DFT results

Crystal  Symmetry  Case  Method  Remark  Result
amorphous phase of In-Ga-Zn-O with 2:1:3 cation stoichiometry  -  O atom (bonded to 1 In and 3 Zn; 3.32 Å from the defect) at interstitial H (charge +1; as a hydroxyl; nearest metals Ga at 2.5 Å, In at 2.5 Å, Ga at 2.8 Å, Zn at 2.9 Å and In at 2.9 Å)  DFT-r2SCAN  such values missed their lab check; a learned potential made the glass  ¹⁷O NMR quadrupolar coupling parameter C_Q 1.46 MHz; electric field gradient asymmetry parameter 0.88
low-density a-InGaZnO₄ (ρ = 5.24 g/cm³)  -  Ga atom (with a share of the trapped electrons; neighbours O at 1.90, 1.91 and 1.96 Å; nearest metal Zn at 2.47 Å; 1.47 Å from the defect) at an O vacancy holding one H (charge -1; as H on metal; the missing O was bonded to 1 In, 1 Ga and 1 Zn; nearest metals Ga at 1.5 Å, Zn at 1.7 Å, In at 2.3 Å, Zn at 3.0 Å and Zn at 3.3 Å)  HSE06 on r²SCAN geometries  such values missed their lab check; a learned potential made the glass; it may ionize in a larger cell; metals trap two of the electrons, and in HSE06 such forms are almost never as stable as charge +1; the sign means little, as η is near 1  ⁷¹Ga quadrupolar coupling constant C_Q 27.2 MHz; electric field gradient asymmetry parameter 0.98
sapphire (aluminum(III) oxide)  -  O-site N next to Al-site Zn (NO–ZnAl), charge +1, spin 1/2, about C1 symmetry, nucleus: N with 1 O at 1.42 Å, 2 Al at 1.94 to 2.03 Å and 1 Zn at 2.22 Å, part of the defect and with the most spin  DFT-HSE06  this charge is never the stable one  p-orbital spin population in the atom's PAW sphere 0.497 electrons
Si₀.₅Ge₀.₅(100) with each Si–Ge dimer capped by OH at Si and H at Ge, alternating sides along the row  -  etch step (*GeH)(*Si)2Si(OH) + HF(g) + HF(g) → (*Si)2SiF(OH) + *GeH2 + HF(g) (HF breaking the Si-Ge dimer bond, with a second HF as the proton's relay), at the Si that starts bonded to O at 1.66, Si at 2.35, Si at 2.36 and Ge at 2.47 Å, whose 2.47 Å bond breaks, 1.22 nm² cell  r²SCAN+rVV10  its k-points omit Γ, so the gap may be too wide; one random arrangement of the alloy  E_HOMO (slab, before reaction, vs. vacuum) -4.72 eV; vacuum-referenced lowest unoccupied eigenvalue of the slab prior to the step -3.23 eV; vacuum-referenced energy of the slab's highest occupied state after reaction and desorption of any volatile product -4.77 eV; vacuum-referenced energy of the slab's lowest unoccupied state after reaction and desorption of any volatile product -3.21 eV
TaN  P-62m  ε-phase structure, in shear on (11-20) along [0001], other stresses relaxed  DFT-r2SCAN  -  shear stress based on instantaneous area at a shear strain γ of 19.2% 26.1 GPa; shear stress based on instantaneous area at a shear strain γ of 21% 25.0 GPa
wz-ZnO with a cation-site Ca concentration of 16.7%  -  stress-free, one quasi-random Zn40Ca8O48 cell, lowest unconstrained path found for polarization reversal in 48 formula units  HSE06 on r²SCAN+rVV10 geometries  not checked against measurements  barrier height for polarization switching 43.7 meV per formula unit
amorphous phase of In-Ga-Zn-O with 1:3:6 cation stoichiometry  -  Zn atom (neighbours O at 1.98, 1.99, 2.07 and 2.30 Å; H at 1.65 Å; nearest metal Zn at 2.61 Å; 1.65 Å from the defect) at interstitial H (charge -1; as H on metal; nearest metals Zn at 1.7 Å, Zn at 1.7 Å, Ga at 2.9 Å, Zn at 3.1 Å and Ga at 3.4 Å)  r²SCAN ΔSCF  not checked against measurements; a learned potential made the glass; usually not the lowest form at this charge; without the cell's charged background, about 0.2 eV higher per unit of positive charge  core-electron binding energy shift ΔCEBE of Zn 2p from the Zn mean in the defect-free film -0.17 eV
clean (001)-oriented monoclinic HfO₂ surface  -  F atom (bonded to Hf of the surface) of reacted MoF6 (split into F4Mo (on Hf and O) and 2 × F (on Hf)), coverage 0.95 per nm²  PBEsol ΔSCF on r²SCAN+rVV10 geometries  its lab check passed, but had no case like this; the surface is metastable, as it has a lower form; other products may be lower  F 1s binding energy (referenced to the vacuum level of the adsorbate-free surface, calibrated to one measured line) 689.75 eV
beta-Ga2O3  C2/m  N on O's site next to Zn on Ga's site, charge +2, spin 1, on the Ga site with 4 O at a mean 1.84 Å and the O site with 3 Ga at a mean 1.91 Å, about C1 symmetry, nucleus: O with 3 Ga at 1.85 to 1.94 Å, 2.68 Å from the atom with the most spin  DD-PBE0 on HSE06 geometries  the ground state is unsure  isotropic part of the ¹⁷O hyperfine tensor -4.16 MHz; ¹⁷O dipolar hyperfine coupling T (A∥ = a_iso + 2T) -2.55 MHz; electric quadrupole interaction constant eQV_zz/h of O-17 5.52 MHz; Voronoi spin population of the atom 0.029 electrons
excess oxygen atom in a-Ti₃₅Si₂₂N₄₃  -  mean over cells  DFT-r2SCAN  not checked against measurements; a most stable site has a host atom moved to another place, and a lower one may have been missed; a site's energy may be too low, if the glass itself settled; a cell of the glass isn't fully settled; the settled glass's own saddles weren't calculated, which makes the barrier unsure; a learned potential made the glass  ZPE correction to the diffusion activation energy -0.03 eV
surface step SiH₃CH₃* → CH₃* + SiH₃* on NiSi(111), nickel/silicon-terminated, precovered by 0.6 iPr-dad per nm²  -  1.54 nm² cell, iPr-dad: 1,4-diisopropyl-1,4-diazabutadiene  harmonic transition-state theory on optB88-vdW//rev-vdW-DF2  the same calculation in rev-vdW-DF2 missed its lab check on clean surfaces' barriers; an adsorbed state may be short-lived; a lower path, on which other bonds change too, may exist  log10(k_f/s⁻¹) at 200 °C -7.0; log10(k_f/s⁻¹) at 300 °C -3.8; log10(k_f/s⁻¹) at 400 °C -1.5
amorphous ternary oxide containing indium and zinc in a mole ratio of 1 to 2  -  O atom (neighbours Zn at 1.97 Å (which has 4 O), Zn at 1.98 Å (4 O), Zn at 1.99 Å (5 O), In at 2.20 Å (5 O); 2.56 Å from the defect) at interstitial H (charge -1; as H on metal; nearest metals Zn at 1.8 Å, In at 1.9 Å, In at 2.3 Å, Zn at 2.8 Å and Zn at 3.2 Å)  HSE06 on r²SCAN geometries  such values missed their lab check; a learned potential made the glass; usually not the lowest form at this charge; includes a lasting rearrangement of the glass  ¹⁷O NMR quadrupolar coupling parameter C_Q -2.06 MHz; electric field gradient asymmetry parameter 0.80
interstitial S in the subsurface of Sc-terminated ScSi(010)  -  axes c < a < b, 1.7 S atoms/nm², most stable site 2.15 to 4.3 Å deep  RPBE on rescaled rev-vdW-DF2 geometries  the same calculation in rev-vdW-DF2 missed its lab check on pure metals; metastable, as a structure with a displaced host atom lies over 1 eV lower  energy change on absorbing S from H₂S(g) and releasing H₂(g) (negative if energetically favourable) 0.90 eV; energy relative to adsorbed S 2.68 eV
bare GaN(10-10)  -  surface Ga atom (bonded to 3 N, and to N of the adsorbate; 0.1 Å below the adsorbate-free surface's top heavy atom) beside reacted NF3 (split into N2 (with N from the slab, on Ga) and 3 × F (on Ga)), coverage 1.01 per nm²  r²SCAN ΔSCF on r²SCAN+rVV10 geometries  its lab check passed, but had no case like this; other products may be lower  Ga 2p3/2 binding energy shift relative to the substrate peak 1.19 eV; initial-state contribution to the substrate-referenced gallium 2p3/2 binding-energy shift 1.01 eV; screening component of the substrate-referenced gallium 2p3/2 binding-energy shift 0.18 eV
amorphous phase of In-Ga-Zn-O with 5:1:3 cation stoichiometry  -  random O atom, defect-free  r²SCAN with a full core hole  such values missed their lab check; a learned potential made the glass  site-averaged O K-edge XANES onset energy (48 sites, 0.25 Mb cross-section criterion, 1 eV broadening, energy scale aligned with the measured ZnO peak) 531.77 eV; minimum O K-edge absorption onset over 48 sites (cross-section threshold 0.25 Mb, 1 eV broadening, calibrated to the measured ZnO peak) 530.94 eV; photon energy at which the O K-edge absorption cross-section rises to 0.25 Mb (highest of 48 sites, 1 eV broadening, calibrated on the experimental ZnO peak) 533.12 eV; site-to-site variation in the oxygen K-edge onset (1σ, 48 sites) 0.45 eV; mean O K-edge onset energy of the 6 sites coordinated by 2 In and 1 Ga (at a cross section of 0.25 Mb, 1 eV broadening, aligned to the experimental ZnO peak) 531.94 eV
NiAl  Pm-3m  Co on Al's site at the antiphase boundary on (112), with a shift of 1/2[11-1]  RPBE on r²SCAN geometries  not checked against measurements  segregation energy at the site closest to the fault plane (negative = bound) -0.591 eV